Computed values

the surface reaction CH2CHCCHCHCHC_ads → CHCHCCHCHCHC_ads + H_ads on single-crystal Rh(111) was studied in RPBE//rev-vdW-DF2 (remark: not checked against measurements), where its reaction energy with each species adsorbed separately equals -0.02 eV.

Within ωB97M-V//r2SCAN+rVV10, the reaction Mo(CO)6 → MoC6O6(NH2)* (in which the surface's Si-N bond parts, with what it took from the surface in brackets) at a full inhibitor layer of trichloro(propyl)silane (bound by Si(nPr)Cl3 + H* → SiC3H7Cl2* + HCl; 2.6 per nm²), less one molecule per cell, on amorphous Si3N4 with 4.3 NH2 and 4.3 NH per nm² (1.16 nm² cell) (remark: not checked against measurements; its edge-sharing tetrahedra may be unusually reactive; one patch of a glass that a learned potential made; the slab has a lower form) is found to have a reaction energy from the separated reactants to the adsorbed products of 0.41 eV.

the reaction BH3* + I* → BH2* + HI* on the Mo(111) surface was studied in rev-vdW-DF2 (remark: not checked against measurements), where its reaction energy with each species adsorbed separately equals 2.19 eV.

Within optB88-vdW//rev-vdW-DF2, the surface reaction HCO_ads → CH_ads + O_ads on single-crystal Ru(0001) (remark: not checked against measurements) is found to have a reaction energy with each species adsorbed separately of -1.33 eV.

Within RPBE//rev-vdW-DF2, loss of a C atom from CCN* to the Al/Sc-terminated Al3Sc(111) surface, leaving CN* + C* (remark: not checked against measurements; an adsorbed atom has sunk below the surface; the surface itself rearranges) is found to have a reaction energy with each species adsorbed separately of 0.43 eV.

Within rev-vdW-DF2, the reaction Ti(CH3)(Cp)* → Ti(CH3)* + (Cp)* on Si-terminated TiSi(210) (axes b < c < a) (remark: this method puts whole depositions too far uphill) is found to have a reaction energy with each species adsorbed separately of 1.45 eV.

Within optB88-vdW//rev-vdW-DF2, the surface reaction BI3_ads → BI2_ads + I_ads on single-crystal Cu(111) (remark: not checked against measurements) is found to have a reaction energy with each species adsorbed separately of -0.43 eV.

The reaction [C2F3O2]* + Ru(tmm)(CO)3 → [C2F3O2]Ru(tmm)(CO)2* + CO (Ru(tmm)(CO)3 = tricarbonyl(trimethylenemethane)ruthenium) at a full inhibitor layer of CF3COOH (bound by CF3COOH + OH* → C2O2F3* + H2O; 3.4 per nm²), less one molecule per cell, on amorphous SiO2 with 4.1 OH per nm² (1.45 nm² cell) was studied in ωB97M-V//r2SCAN+rVV10 (remark: not checked against measurements; one patch of a glass that a learned potential made; the slab has a lower form), where its reaction energy from the separated reactants to the adsorbed products equals 0.80 eV and its ΔE_rxn (separated reactants → separated products) equals 0.98 eV.

Within rev-vdW-DF2, the reaction CHC* + O* → C2* + OH* on the W(110) surface (remark: not checked against measurements) is found to have a reaction energy with each species adsorbed separately of 1.13 eV.

Within r2SCAN on r2SCAN+rVV10 geometries, the reaction Hf-N + NH3 → Hf-NH2 + H-N of one molecule with one Hf-N bond in amorphous Hf2Si2O5N2 (lowest found in a search over such bonds) (remark: the same calculation in r2SCAN+rVV10 missed its lab check on reaction energies; a learned potential made the glass; the search is unsure in glasses with a metal; the attacked bond doesn't fully break) is found to have a product-state energy with the free molecule plus empty glass as the zero of energy (negative = more stable) of -1.20 eV.

the reaction BH2Cl* → BHCl* + H* on Ir(111) was studied in optB88-vdW//rev-vdW-DF2 (remark: not checked against measurements), where its reaction energy with each species adsorbed separately equals -0.05 eV.

Within r2SCAN+rVV10//rev-vdW-DF2, the bond-breaking step that turns adsorbed CHOH into adsorbed COH plus hydrogen adatom on Al/Ir-terminated IrAl(110) (remark: not checked against measurements) is found to have a reaction energy with each species adsorbed separately of -0.33 eV.

Within RPBE//rev-vdW-DF2, the reaction Ni(CH2CHCH2)(Cp)* → Ni(CH2CCH2)(Cp)* + H* on Si-terminated NiSi2(111) (remark: this method puts whole depositions too far uphill) is found to have a reaction energy with each species adsorbed separately of -0.15 eV.

Within r2SCAN+rVV10//rev-vdW-DF2, the reaction HCl* → Cl* + H* on Ni/Si-terminated NiSi(111) precovered with 3.5 Cl per nm² (1.16 nm² cell) (remark: not checked against measurements; the layer rearranges into a higher form than its reference, and a lower one may exist) is found to have a reaction energy with each species adsorbed separately of -1.10 eV.

The reaction SnCl4(g) → SnCl3* + Cl* (dissociative adsorption; the two halves go to the two atoms of one dimer) at whichever two nearby dimer atoms give the lowest path (bare Si and bare Si) on clean Si(001)-2×1 (2.36 nm² cell) was studied in r2SCAN+rVV10 (remark: not checked against measurements), where its reaction energy relative to the separated reactants equals -3.57 eV.

Within rev-vdW-DF2, the reaction Hf(NH2)I2* → HfI2* + NH2* on Hf/N-terminated HfN(100) (remark: this method puts whole depositions too far uphill; the program warned about an electronic state) is found to have a reaction energy with each species adsorbed separately of 0.65 eV.

the reaction CH2* → CH* + H* on Al/Ni-terminated NiAl(110) was studied in optB88-vdW//rev-vdW-DF2 (remark: not checked against measurements), where its reaction energy with each species adsorbed separately equals -0.31 eV.

dissociation of adsorbed CHNH into HCN* and H* on Si-terminated C54 TiSi2(111) was studied in optB88-vdW//rev-vdW-DF2 (remark: not checked against measurements), where its reaction energy with each species adsorbed separately equals 0.20 eV.

Within optB88-vdW//r2SCAN+rVV10, the reaction aniline → NHPh* + H* (by N-H scission) on bare RuO2(110) (1.18 nm² cell) (remark: not checked against measurements; its electronic state is in doubt; r2SCAN+rVV10's magnetism here may be an artefact) is found to have a reaction energy from the separated reactants to the adsorbed products of -2.36 eV.

the step in which adsorbed TaBr5 and adsorbed AlH3 react to give adsorbed AlH3Br and adsorbed TaBr4 on Al-terminated Al3Ta(110) was studied in r2SCAN+rVV10//rev-vdW-DF2 (remark: this method puts whole depositions too far uphill), where its reaction energy with each species adsorbed separately equals -0.97 eV.

The reaction O-H* + Hf(NEtMe)4 → O-Hf(NEtMe)3* + HNEtMe (Hf(NEtMe)4 = tetrakis(ethylmethylamido)hafnium) on Cu2O(100) with 5.6 bridging OH per 100 Å² (model for the native oxide on copper) (simulation cell cross-section 1.43 nm²) was studied in r2SCAN+rVV10 (remark: not checked against measurements), where its reaction energy from the separated reactants to the adsorbed products equals -2.50 eV, its ΔE_rxn (separated reactants → separated products) equals -1.85 eV and its product desorption energy equals 0.65 eV.

Within rev-vdW-DF2//r2SCAN+rVV10, the reaction O-H* + Hf(NMe2)4 → O-Hf(NMe2)3* + HNMe2 (Hf(NMe2)4 = tetrakis(dimethylamido)hafnium) at a full inhibitor layer of methanesulfonic acid (bound by MeSO3H + OH* → CH3SO3* + H2O; 4.2 per nm²), less one molecule per cell, on a-HfO2 with a surface OH coverage of 6.7 per nm² (simulation cell cross-section 1.19 nm²) (remark: not checked against measurements; one patch of a glass that a learned potential made; the reference layer relaxed to a lower form) is found to have a reaction energy from the separated reactants to the adsorbed products of -0.31 eV.

the reaction cyclo[CH(SiI2)CHCHCHCH]* → (Cp)* + SiI2* on Si-terminated PtSi(011) (axes b < a < c) was studied in rev-vdW-DF2 (remark: not checked against measurements), where its reaction energy with each species adsorbed separately equals 0.54 eV.

Within rev-vdW-DF2 on r2SCAN+rVV10 geometries, the reaction Si-CH3 + CH3OH → Si-OCH3 + CH4 of one molecule with one Si-CH3 bond in organosilicate glass (SiCOH) with two methyl groups to three Si (modelled as Si27C18O45H54) (lowest found in a search over such bonds) (remark: the same calculation in r2SCAN+rVV10 missed its lab check on reaction energies; the glass is a bond-switching model) is found to have an energy of reaction (referenced to the free gas and pristine glass, with the byproduct desorbed to the gas phase, negative when favorable) of -1.35 eV.

breakdown of Co(CO)2 already adsorbed on Co/Si-terminated CoSi(100) into Co(CO)* and CO* was studied in optB88-vdW//rev-vdW-DF2 (remark: this method puts whole depositions too far uphill), where its reaction energy with each species adsorbed separately equals 0.11 eV.

Within optB88-vdW//rev-vdW-DF2, CH2_ads → CH_ads + H_ads on aluminum-terminated Al3Ti(110) (remark: not checked against measurements) is found to have a reaction energy with each species adsorbed separately of 0.27 eV.

The reaction [C2H2N3]* + Mo(CO)6 → [C2H2N3]Mo(CO)5* + CO at a full inhibitor layer of 1,2,4-triazole (bound by triazole + OH* → C2H2N3* + H2O; 2.7 per nm²) on a-Al2O3 with a surface OH coverage of 7.2 per nm² (simulation cell cross-section 1.11 nm²) was studied in optB88-vdW//r2SCAN+rVV10 (remark: not checked against measurements; one patch of a glass that a learned potential made; the slab has a lower form), where its reaction energy from the separated reactants to the adsorbed products equals 0.06 eV and its ΔE_rxn (separated reactants → separated products) equals 0.31 eV.

Within r2SCAN+rVV10, the reaction Si-C + NH3 → Si-NH2 + H-C of one molecule with one Si-C bond in amorphous Si-O-C network in which 9% of the atoms are C and none are H (model stoichiometry Si42C10O64) (at one bond of length 2.05 Å chosen for a low saddle-point energy, nearest neighbours 2 O and 2 C for the attacked Si and 4 Si for the leaving C (at 100°, 101° and 113° relative to the bond)) (remark: this method missed its lab check on reaction energies; the glass is a bond-switching model) is found to have a product-state energy with the free molecule plus empty glass as the zero of energy (negative = more stable) of -0.45 eV.